{"compound": "MgAgCu", "space_group": "P4/nmm", "system": "Au_Cu, 1/8 substitution", "method": "SCAN+rVV10", "D(E) averaged from about 0.4 eV below to about 0.4 eV above EF [states/eV per atom]": 0.290}
{"compound": "SrIrIn2Ga2", "space_group": "Pmma", "system": "V_Ir^{0}, 24-atom supercell", "method": "r²SCAN+SOC", "D(E) averaged from about 0.4 eV below to about 0.4 eV above EF [states/eV per atom]": 0.286}
{"compound": "V6AlSn", "space_group": "Pm-3", "system": "Zn_Al, 1/4 substitution", "method": "GGA-PBEsol", "D(E) averaged from about 0.4 eV below to about 0.4 eV above EF [states/eV per atom]": 1.395, "spin polarization P close to the Fermi level [%]": -6.90, "total magnetic moment per cell [Bohr magnetons]": 5.94, "highest spin moment of any atom [Bohr magnetons]": 0.206}
{"compound": "ordered RuGe0.5Si0.5", "space_group": "Fm-3m", "method": "HSE06 hybrid DFT", "D(E) averaged from about 0.4 eV below to about 0.4 eV above EF [states/eV per atom]": 0.124}